Computed values

| Formula | Space group | Case | Functional | Remark | Surface energy [J m-2] | observed |
|---|---|---|---|---|---|---|
| rutile VO2 | P42/mnm | (001) surface, 5.6 Å film | PBEsol | - | 1.2 | - |
| Ru | Fm-3m | (001) surface, 16.9 Å film | EAM (force field) | - | 2.9 | - |
| full-Heusler Co2CrSi | - | (110)-oriented surface, 6.0 Å thick film | PET-OMat-S (machine-learned potential) | - | 2.1 | - |
| Sc5InN6 | C2/m | (100) surface, 14.3 Å film | PBE | doubtful: it includes the strain energy of another functional's geometry | 2.7 | - |
| cubic LuH2 | - | (111)-oriented surface, 11.6 Å thick film | revPBE | doubtful: it includes the strain energy of another functional's geometry | 0.7 | - |
| Au | Fm-3m | (111) surface, 11.8 Å film | WC | doubtful: it includes the strain energy of another functional's geometry | 1.0 | Au (Fm-3m): mean surface energy 1.4 J/m² (solid-vapor) |
| YInN2 | P4/mmm, no. 123 | (110)-oriented surface, 9.6 Å thick film | vdW-DF-cx | doubtful: it includes the strain energy of another functional's geometry | 1.2 | - |
| Ge4Si3C | Cm, no. 8 | (010)-oriented surface, 5.6 Å thick film | LDA | doubtful: it includes the strain energy of another functional's geometry | 1.0 | - |
| Al2CO | P-6m2, no. 187 | (11-20)-oriented surface, 3.5 Å thick film | MACE-MPA-0+D3(BJ) (machine-learned potential) | - | 1.6 | - |
| AuCuSn8 | C222, no. 21 | (010)-oriented surface, 12.2 Å thick film | SevenNet-l3i5 (machine-learned potential) | - | 0.2 | - |
| hcp Sr | - | (10-10)-oriented surface, 14.5 Å thick film | optB86b-vdW | doubtful: it includes the strain energy of another functional's geometry | 0.4 | - |
| Rh | - | (111)-oriented surface, 6.5 Å thick film | PBEsol | - | 2.4 | - |
| LiC6 | P6/mmm | (10-10) surface, 7.5 Å film | PBEsol | - | 4.1 | - |
| NiAs-type PtSn | P63/mmc, no. 194 | (11-20)-oriented surface, 8.2 Å thick film | MACE-MPA-0 (machine-learned potential) | - | 0.9 | - |
| L11 NiCu | R-3m, no. 166 | (11-20)-oriented surface, 4.9 Å thick film | PBEsol | - | 2.4 | - |
| ordered In0.25Al0.75 | P63/mmc, no. 194 | (0001)-oriented surface, 12.8 Å thick film | PET-OMAD-S (machine-learned potential) | - | 0.7 | - |
| TiNiAl2 | I4/mmm | (100) surface, 4.3 Å film | MACE-MPA-0 (machine-learned potential) | - | 1.4 | - |
| Fe3Sn | P63/mmc, no. 194 | (0001)-oriented surface, 8.5 Å thick film | LDA | doubtful: it includes the strain energy of another functional's geometry | 1.9 | - |
| GeSi3C3Sn | Cm | (010) surface, 10.3 Å film | PBEsol | - | 1.9 | - |
| Zr2CN | C2/m | (010) surface, 8.2 Å film | RPBE | doubtful: it includes the strain energy of another functional's geometry | 2.8 | - |
| vacancy-ordered double perovskite Cs2WCl6 | - | (110)-oriented surface, 3.6 Å thick film | vdW-DF-C09 | doubtful: it includes the strain energy of another functional's geometry | 0.3 | - |
| RuRh2CoAl4 | P4mm, no. 99 | (110)-oriented surface, 10.4 Å thick film | PBEsol | - | 2.3 | - |
| TiNbCu4 | Amm2, no. 38 | (110)-oriented surface, 3.8 Å thick film | WC | doubtful: it includes the strain energy of another functional's geometry | 2.4 | - |
| cubic NbC | - | (001)-oriented surface, 9.0 Å thick film | MEAM (force field) | - | 2.5 | NbC (Fm-3m): mean surface energy 2.35 J/m² |
| rhombohedral Ni3S2 | - | (0001)-oriented surface, 4.7 Å thick film | PBE | doubtful: it includes the strain energy of another functional's geometry | 1.2 | - |
| NbN | I41md, no. 109 | (110)-oriented surface, 7.1 Å thick film | SCAN | doubtful: it includes the strain energy of another functional's geometry | 2.9 | - |
| Pb2SnSSe2 | P3m1, no. 156 | (11-20)-oriented surface, 6.5 Å thick film | PET-MAD-S 1.6 (machine-learned potential) | - | 0.5 | - |
| FeCoB2 | Pmc21 | (010) surface, 3.9 Å film | PBEsol | - | 3.3 | - |
| Zn3S2Se | P3m1 | (11-20) surface, 3.9 Å film | PBE+D3(BJ) | doubtful: it includes the strain energy of another functional's geometry | 0.5 | - |
| Cu2GaAlO4 | Pnnm, no. 58 | (001)-oriented surface, 5.8 Å thick film | PBE | doubtful: it includes the strain energy of another functional's geometry | 1.0 | - |
| W2MoGeSi5 | Cm, no. 8 | (010)-oriented surface, 9.1 Å thick film | r2SCAN | - | 2.3 | - |
| Ni2In3 | P-3m1, no. 164 | (0001)-oriented surface, 15.9 Å thick film | MACE-MPA-0 (machine-learned potential) | - | 0.9 | - |